Computed values

We ran transition-state theory on r2SCAN+rVV10 on Mo(CO)6 adsorbed on a full inhibitor layer of benzenethiol (bound by PhSH + NH2* → C6H5S* + NH3; 3.4 per nm²) on amorphous Si3N4 film surface with NH2 and NH site densities of 4.3 and 4.3 nm⁻², respectively (surface cell area 1.16 nm², p = 10 Pa) (remark: not checked against measurements; one patch of a glass that a learned potential made; the slab has a lower form; with estimated vibrations) and found that its log10 of the equilibrium fractional coverage of the molecular (non-dissociated) precursor state at 250 °C, ignoring its reactions is -8.8.
We ran transition-state theory on rev-vdW-DF2//r2SCAN+rVV10 on methoxo(methyl)bis(methylcyclopentadienyl)hafnium adsorbed on a full inhibitor layer of acetic acid (bound by AcOH + OH* → C2H3O2* + H2O; 6.7 per nm²) on non-crystalline HfO2 with 6.7 surface OH groups per square nanometer (surface cell area 1.19 nm², p = 10 Pa) (remark: not checked against measurements; one patch of a glass that a learned potential made; with estimated vibrations) and found that its log10 of the equilibrium fractional coverage of the molecular (non-dissociated) precursor state at 250 °C, ignoring its reactions is -8.2.
We ran transition-state theory on ωB97M-V//r2SCAN+rVV10 on bis(cyclopentadienyl)ruthenium adsorbed on a full inhibitor layer of butylphosphonic acid (bound by BuPO3H2 + OH* → PC4H10O3* + H2O; 0.7 per nm²) on SiOCH, modeled as methylated amorphous SiO2 with 2.8 Si-CH3 and 1.4 OH per nm² (surface cell area 1.45 nm², p = 10 Pa) (remark: not checked against measurements; one patch of a glass that a learned potential made; the slab may have a lower form; with estimated vibrations) and found that its log10 of the equilibrium fractional coverage of the molecular (non-dissociated) precursor state at 250 °C, ignoring its reactions is -5.3.
We ran transition-state theory on r2SCAN+rVV10 on MoCl5 adsorbed on a full inhibitor layer of 3-hexyne (bound by hexyne + H* → C6H11*; 2.7 per nm²), less one molecule per cell, on amorphous MoO3, OH coverage 4.1 nm⁻² (native MoOx model) (surface cell area 1.46 nm², p = 10 Pa) (remark: not checked against measurements; one patch of a glass that a learned potential made; with estimated vibrations) and found that its log10 of the equilibrium fractional coverage of the molecular (non-dissociated) precursor state at 400 °C, ignoring its reactions is -8.5.
We ran transition-state theory on optB88-vdW//r2SCAN+rVV10 on HfCl4 adsorbed on a full inhibitor layer of trimethoxy(propyl)silane (bound by Si(nPr)(OMe)3 → SiC5H13O2* + CH3O*; 1.7 per nm²) on bare TiN(100) (1.78 nm² cell, gas at 10 Pa) (remark: not checked against measurements; its electronic state is in doubt; with estimated vibrations) and found that its log10 of the equilibrium fractional coverage of the molecular (non-dissociated) precursor state at 250 °C, ignoring its reactions is -7.2.
We ran transition-state theory on optB88-vdW//r2SCAN+rVV10 on butanethiol adsorbed on clean Mo(110) (surface cell area 1.12 nm², p = 10 Pa) (remark: not checked against measurements) and found that its log10 of the equilibrium fractional coverage of the molecular (non-dissociated) precursor state at 250 °C, ignoring its reactions is 0.0.
When dicarbonyl(methylcyclopentadienyl)(nitrosyl)molybdenum adsorbed on clean Pt(111) (surface cell area 1.07 nm², p = 10 Pa) is calculated with transition-state theory on r2SCAN+rVV10 (remark: its electronic state is in doubt), the log10 of the equilibrium fractional coverage of the molecular (non-dissociated) precursor state at 250 °C, ignoring its reactions is 0.0.
When MoO2Cl2 adsorbed on a full inhibitor layer of butanal (bound by butanal → C4H7O* + ½ H2; 4.0 per nm²), less one molecule per cell, on clean W(110) (surface cell area 1.48 nm², p = 10 Pa) is calculated with transition-state theory on optB88-vdW//r2SCAN+rVV10 (remark: not checked against measurements; with estimated vibrations), the log10 of the equilibrium fractional coverage of the molecular (non-dissociated) precursor state at 400 °C, ignoring its reactions is 0.0.
When Mo(CO)6 adsorbed on a full inhibitor layer of aniline (bound by aniline + OH* → C6H6N* + H2O; 4.5 per nm²), less one molecule per cell, on non-crystalline Al2O3 with 7.2 surface OH groups per square nanometer (surface cell area 1.11 nm², p = 10 Pa) is calculated with transition-state theory on r2SCAN+rVV10 (remark: not checked against measurements; one patch of a glass that a learned potential made; the slab has a lower form; with estimated vibrations), the log10 of the equilibrium fractional coverage of the molecular (non-dissociated) precursor state at 250 °C, ignoring its reactions is -8.8.
We ran transition-state theory on rev-vdW-DF2//r2SCAN+rVV10 on (cyclopentadienyl)tris(dimethylamido)hafnium adsorbed on a full inhibitor layer of pivalic acid (bound by tBuCOOH → C5H9O2* + ½ H2; 3.8 per nm²) on clean Ru(0001) (surface cell area 1.57 nm², p = 10 Pa) (remark: not checked against measurements; with estimated vibrations) and found that its log10 of the equilibrium fractional coverage of the molecular (non-dissociated) precursor state at 250 °C, ignoring its reactions is -10.8.
We ran transition-state theory on r2SCAN+rVV10 on Hf(NO3)4 adsorbed on a full inhibitor layer of acetylacetone (enol) (bound by Hacac → C5H7O2* + ½ H2; 2.7 per nm²) on clean Cu(111) (surface cell area 1.48 nm², p = 10 Pa) (remark: not checked against measurements; the inhibitors move aside, over an unknown barrier; with estimated vibrations) and found that its log10 of the equilibrium fractional coverage of the molecular (non-dissociated) precursor state at 250 °C, ignoring its reactions is 0.0.
We ran transition-state theory on ωB97M-V//r2SCAN+rVV10 on H2O adsorbed on a full inhibitor layer of 3-hexyne (bound by hexyne + H* → C6H11*; 2.7 per nm²) on amorphous TiO2 with 4.1 OH per nm² (1.46 nm² cell, gas at 10 Pa) (remark: r2SCAN+rVV10 missed its lab check on layers' densities and losses; one patch of a glass that a learned potential made) and found that its log10 of the equilibrium fractional coverage of the molecular (non-dissociated) precursor state at 250 °C, ignoring its reactions is -4.4.
We ran transition-state theory on r2SCAN+rVV10 on HfI4 adsorbed on non-crystalline Ta2O5 with 4.7 surface OH groups per square nanometer (surface cell area 1.27 nm², p = 10 Pa) (remark: not checked against measurements; includes a surface proton's move; one patch of a glass that a learned potential made; the slab has a lower form) and found that its log10 of the equilibrium fractional coverage of the molecular (non-dissociated) precursor state at 250 °C, ignoring its reactions is 0.0.
When HfCl4 adsorbed on a full inhibitor layer of aniline (bound by aniline → C6H6N* + ½ H2; 4.3 per nm²), less one molecule per cell, on clean NiAl (110) facet (surface cell area 0.92 nm², p = 10 Pa) is calculated with transition-state theory on r2SCAN+rVV10 (remark: not checked against measurements; with estimated vibrations), the log10 of the equilibrium fractional coverage of the molecular (non-dissociated) precursor state at 250 °C, ignoring its reactions is -7.1.
When MoO2Cl2 adsorbed on a full inhibitor layer of ethanol (bound by EtOH → C2H5O* + ½ H2; 5.4 per nm²) on clean Co(0001) (surface cell area 1.47 nm², p = 10 Pa) is calculated with transition-state theory on optB88-vdW//r2SCAN+rVV10 (remark: not checked against measurements; it binds more strongly between the inhibitors; rates may be too high at low temperature; the adsorbed precursor is ionized, so this holds only at about one per cell; with estimated vibrations), the log10 of the equilibrium fractional coverage of the molecular (non-dissociated) precursor state at 400 °C, ignoring its reactions is -6.9.
When MoCl5 adsorbed on hydroxylated m-ZrO2(-111) slab carrying 4.5 bridging OH per nm² (surface cell area 1.33 nm², p = 10 Pa) is calculated with transition-state theory on ωB97M-V//r2SCAN+rVV10 (remark: not checked against measurements; includes a rearrangement of the surface), the log10 of the equilibrium fractional coverage of the molecular (non-dissociated) precursor state at 250 °C, ignoring its reactions is 0.0.
When HfCl4 adsorbed on a full inhibitor layer of ethanol (bound by EtOH → C2H5O* + H*; 5.1 per nm²), less one molecule per cell, on clean TiSi2(001) with the C54 structure (surface cell area 1.57 nm², p = 10 Pa) is calculated with transition-state theory on optB88-vdW//r2SCAN+rVV10 (remark: not checked against measurements; the slab has a lower form; with estimated vibrations), the log10 of the equilibrium fractional coverage of the molecular (non-dissociated) precursor state at 250 °C, ignoring its reactions is -6.6.